Computed values

(111)-oriented polar orthorhombic Hf0.5Zr0.5O2 (space group Pca2_1) between short-circuited (0001)-oriented ruthenium electrodes, 6 cation planes thick, ordered alloy, hcp Ru strained to fit the film, abrupt single-domain model, polarization counted from cubic fluorite, polarized from bottom to top, with one added O atom just above cation plane 5 from the bottom (by its place in the cubic fluorite), one per 45 Å², neutral cell by r2SCAN+rVV10 (remark: not checked against measurements) => formation energy of the added O (relative to O2 at 0 K, uncorrected) 1.22 eV, number of electrons that the defect gives the bottom electrode's own atoms (Bader) 0.04, number of electrons that the defect gives the top electrode's own atoms (Bader) -0.15, Bader charge of the added O -0.70 e